Formula & Space group & Case & Method & Remark & Result \\
\hline
α-Al2O3 & - & Zr replacing Al, defect conc. 1E20/cm³, zero charge, 1 unpaired e⁻, directional avg. & r²SCAN + T-matrix and Boltzmann transport & this method missed its lab check; leaves out scattering by the defect's spin or reorientation & 300 K lattice thermal conductivity with phonon MFPs boundary-limited to 20 nm 10.6 W m⁻¹ K⁻¹; 300 K lattice thermal conductivity with phonon MFPs boundary-limited to 100 nm 15.8 W m⁻¹ K⁻¹; 300 K lattice thermal conductivity with phonon MFPs boundary-limited to 1000 nm 22.4 W m⁻¹ K⁻¹ \\
zincite (ZnO) & - & Sb replacing Zn, 1×10²⁰ defects per cm³ in the +2 charge state, 1 unpaired spin each, without phonon-carrier scattering, isotropic average & r²SCAN + T-matrix and Boltzmann transport & this method missed its lab check on dopants that give free carriers; the defect's scattering is probably a little low; leaves out scattering by the defect's spin or reorientation & lattice thermal conductivity κL at room temperature including only the force-constant perturbation of the defect 19.1 W m⁻¹ K⁻¹ \\
4H-SiC & - & Ca replacing C, 4H, Ca substituting for C(h) in an off-center geometry, charge +3, 1 unpaired electron, [Ca_C] = 1e20 cm⁻³, free-carrier scattering not included & HSE06 (partly with r²SCAN force constants) + T-matrix and Boltzmann transport & the same calculation in r2SCAN missed its lab check on dopants that give free carriers; the defect's scattering is probably a little low; leaves out scattering by the defect's spin or reorientation; may not be converged in the phonon mesh; rough, as its electronic state depends on the k-points & lattice thermal conductivity perpendicular to the c axis at room temperature 125 W m⁻¹ K⁻¹; c-axis lattice thermal conductivity κL at room temperature 120 W m⁻¹ K⁻¹ \\
α-Ga2O3 & R-3c & B on Ga's site, charge +4, B relaxed off the site, no free-carrier scattering, averaged over directions & PBEsol (partly with r²SCAN force constants) + T-matrix and Boltzmann transport & the same calculation in r2SCAN missed its lab check on dopants that give free carriers; the defect's scattering is probably a little low; rough, as an atom is too loosely held to be harmonic & κ_lat(300 K) at a defect concentration of 1×10¹⁷ cm⁻³ 15.2 W m⁻¹ K⁻¹; phonon thermal conductivity at room temperature and a defect density of 1 × 10¹⁸ cm⁻³ 15.1 W m⁻¹ K⁻¹; κL at room temperature with 1 × 10¹⁹ defects/cm³ 13.7 W m⁻¹ K⁻¹; kph (300 K, defect conc. 1e20 cm⁻³) 8.99 W m⁻¹ K⁻¹; phonon thermal conductivity at room temperature and a defect density of 1 × 10²¹ cm⁻³ 3.73 W m⁻¹ K⁻¹ \\